Computed values

Calculations on Cr1 Ge1 Nb1 [P-62m] with r2SCAN yield a largest atomic magnetic moment of 2.68 Bohr magnetons, a magnetization of 0.59 T, an absolute value of the spin polarization at E_F of 69 % and an energy by which FM order is favored over the best competing order of 32 meV per magnetic atom.

Calculations on Cu1 Na1 O2 [C2/m] with r2SCAN yield an incompressibility of 74 GPa.

Calculations on Hf1 Mg1 O3 [R-3] with HSE06 yield a net magnetic moment μ of 0.0 Bohr magnetons per atom.

Calculations on kyanite (Al2SiO5) with HSE06 yield a calculated E_g (direct) of 7.82 eV. Measurements on it find a band gap of 9.4 eV (kyanite, 300 K, normal-incidence specular reflectance).